Calculated properties

When CoP$_4$O$_{12}$ [P2$_1$, monoclinic] is calculated with r2SCAN+U, the electron effective mass is 28.00 m_e.
When ordered Cs$_{0.25}$Rb$_{0.25}$Na$_{0.5}$Cl [P2/m, monoclinic] is calculated with r2SCAN+rVV10, the electron effective mass is 0.44 m_e.
We ran r2SCAN+rVV10 on ordered Cs$_{0.5}$Rb$_{0.5}$TlBr$_2$ [P2/m, monoclinic] and found that its electron effective mass is 0.47 m_e.
We ran DFT-r2SCAN on Gd$_2$Ba$_3$O$_5$Br$_2$ [I4/mmm, tetragonal] and found that its electron effective mass is 0.74 m_e.
When SrHF [Pnma] is calculated with DFT-r2SCAN, the electron effective mass is 1.10 m_e.
When ordered ZnSn$_{0.5}$Si$_{0.5}$As$_2$ [I$\bar{4}$, tetragonal] is calculated with DFT-r2SCAN, the electron effective mass is 0.08 m_e.
We ran r2SCAN+rVV10 on KICl$_2$ [P2$_1$/c, monoclinic] and found that its electron effective mass is 3.70 m_e.
We ran r2SCAN+rVV10 on C$_{14}$H$_{18}$Cl$_2$CrN$_2$ [P$\bar{1}$, triclinic] and found that its electron effective mass is 3.90 m_e.
When K$_2$PtF$_6$ (potassium platinum fluoride) [P$\bar{3}$m1, trigonal] is calculated with DFT-r2SCAN, the electron effective mass is 4.10 m_e.
When NiAl$_2$Br$_8$ (nickel aluminum bromide) [C2/c, monoclinic] is calculated with r2SCAN+U+rVV10, the electron effective mass is 30.00 m_e.
We ran r2SCAN+rVV10 on C$_7$H$_9$N$_3$S [P2$_1$/c, monoclinic] and found that its electron effective mass is 2.40 m_e.
We ran r2SCAN+rVV10 on C$_{16}$H$_{28}$N$_2$O$_4$ [P$\bar{1}$, triclinic] and found that its electron effective mass is 40.00 m_e.
We ran DFT-r2SCAN on alpha-Cu$_2$As$_2$O$_7$ and found that its electron effective mass is 4.00 m_e.
We ran r2SCAN+rVV10 on Cs2CaCuCl6 [I4/mmm] and found that its electron effective mass is 6.80 m_e.
We ran DFT-r2SCAN on Cu$_4$Mg$_2$V$_6$O$_{21}$ (copper magnesium vanadium oxide) [P1, triclinic] and found that its electron effective mass is 9.70 m_e.
When Cs4Sb2S5 [Cm] is calculated with r2SCAN+rVV10, the electron effective mass is 1.90 m_e.